We ran DFT-PBEsol on an isolated sheet of stannic sulfide (in-plane εxx = εyy = -2.4%) and found that its E_vac − E_CBM is 5.06 eV.
When a sheet of Ge2SeTe is calculated with DFT-HSE06, the E_vac − E_CBM is 3.26 eV.
We ran DFT-PBEsol on an isolated sheet of Sb4S3Se3 (in-plane εxx = εyy = +1%) (remark: doubtful) and found that its E_vac − E_CBM is 4.64 eV.
When an isolated sheet of Hf3TiS8 is calculated with DFT-HSE06, the E_vac − E_CBM is 5.30 eV.
When an isolated sheet of plumbous iodide (in-plane εxx = εyy = -0.5%) is calculated with DFT-r2SCAN, the E_vac − E_CBM is 3.72 eV.
We ran LDA+U on an isolated sheet of WMoO6 (remark: doubtful) and found that its E_vac − E_CBM is 7.79 eV.
When a sheet of Bi2Sb2STe5 is calculated with DFT-r2SCAN, the E_vac − E_CBM is 4.28 eV.
We ran HSEsol on an isolated sheet of W2S2SeTe (remark: doubtful) and found that its E_vac − E_CBM is 4.02 eV.